{"formula": "GaZn2La3", "sg": "P4/mmm, No. 123", "case": "biaxial ε_∥ = +0.75%, (100) plane", "xc": "PBEsol", "lowest optical phonon at the zone centre (negative if imaginary) [cm⁻¹]": 60.61}
{"formula": "CdRbSbBr3Cl3", "sg": "P1, No. 1", "case": "+0.8% [100] uniaxial strain", "xc": "PBEsol", "volume [Å³/atom]": 34.6}
{"formula": "Al4BSb5", "sg": "Imm2, No. 44", "xc": "PBEsol", "hole mass (harmonic mean over directions) [m_e]": 0.148, "shear modulus (Hill average) [GPa]": 33.33, "Young's modulus (Hill average) [GPa]": 84.20, "Poisson's ratio (Hill average)": 0.263, "Vickers hardness (empirical estimate) [GPa]": 5.033}
{"formula": "ZnCdMg2O4", "sg": "Cm, No. 8", "case": "biaxial ε_∥ = +0.5%, (001) plane", "xc": "PBEsol", "remark": "without LO-TO splitting", "top optical phonon [cm-1]": 552}
{"formula": "GaAl3Cr", "sg": "R-3m, No. 166", "xc": "PBEsol", "energy of formation [eV/atom]": -0.04}
{"formula": "Pt2Re", "sg": "Cmcm, No. 63", "xc": "HISS", "computed band gap [eV]": 0.00}
{"formula": "MgZnIn2F6", "sg": "Fm-3m", "xc": "r2SCAN", "remark": "without LO-TO splitting", "top optical phonon [cm-1]": 464}
{"formula": "Al5BN6", "sg": "P31m, No. 157", "case": "+1% [0001] uniaxial strain", "xc": "r2SCAN", "volume [Å³/atom]": 9.6}